Simulation summary

RPBE//r2SCAN+rVV10 gives the reaction O(surface) + 2 HF(g) → 2 F(surface) + H2O(g) on reorganized amorphous HfO2 surface with F after removal of 2.5 O/nm² and addition of 2 F in place of each (1.20 nm² cell) (remark: not checked against measurements; a rebuilt layer, which a real surface needn't reach; one patch of a glass that a learned potential made; the slab may be too thin) a mean ΔE_rxn from zero up to this coverage of -1.30 eV and a mean reaction energy between 1.7 nm⁻² and this coverage of -2.16 eV.

rev-vdW-DF2//r2SCAN+rVV10 gives the reaction N(g) → N(surface) on aluminum (111) surface, bare before adsorption, with 1.2 × 10¹⁴ N atoms/cm² adsorbed (0.83 nm² cell) (remark: r2SCAN+rVV10 missed its lab check; a rebuilt layer, which a real surface needn't reach) a mean ΔE_rxn from zero up to this coverage of -6.40 eV.

RPBE//r2SCAN+rVV10 predicts that the reaction HCl(g) → HCl(surface, split or whole) on HCl-dosed-and-adsorbed Si(100)(2×1)-H (one H atop each dimer atom, 2.5 HCl taken up per nm²) (1.18 nm² cell) (remark: r2SCAN+rVV10 missed its lab check on metals; a rebuilt layer, which a real surface needn't reach) has a mean ΔE_rxn from zero up to this coverage of -0.54 eV and a mean reaction energy between 1.7 nm⁻² and this coverage of -0.56 eV.

RPBE//r2SCAN+rVV10 predicts that the reaction HCl(g) → HCl(surface, split or whole) on AlN(10-10), with one NH2 on each top Al and one H on each top N, after adsorbing 1.1 HCl per nm² (0.93 nm² cell) (remark: not checked against measurements) has a mean ΔE_rxn from zero up to this coverage of -1.10 eV.

RPBE//r2SCAN+rVV10 predicts that the reaction 1/2 O2(g) → O(surface) on copper (100) surface, bare before adsorption, with 7.9 × 10¹⁴ O atoms/cm² adsorbed (1.01 nm² cell) (remark: r2SCAN+rVV10 missed its lab check) has a mean ΔE_rxn from zero up to this coverage of -1.30 eV and a mean reaction energy between 3.9 nm⁻² and this coverage of -1.03 eV.

r2SCAN+rVV10 gives the reaction Cl(g) → Cl(surface) on initially clean β-Si3N4(10-10) with 6.0 Cl/nm² adsorbed (1.32 nm² cell) (remark: not checked against measurements; a rebuilt layer, which a real surface needn't reach) a mean ΔE_rxn from zero up to this coverage of -3.57 eV.

RPBE//r2SCAN+rVV10 predicts that the reaction HCl(g) → Cl(surface) + 1/2 H2(g) on molybdenum (100) surface, bare before adsorption, with 5.1 × 10¹⁴ Cl atoms/cm² adsorbed (0.79 nm² cell) (remark: r2SCAN+rVV10 missed its lab check; a rebuilt layer, which a real surface needn't reach; r2SCAN+rVV10's magnetism here may be an artefact) has a mean ΔE_rxn from zero up to this coverage of -1.93 eV.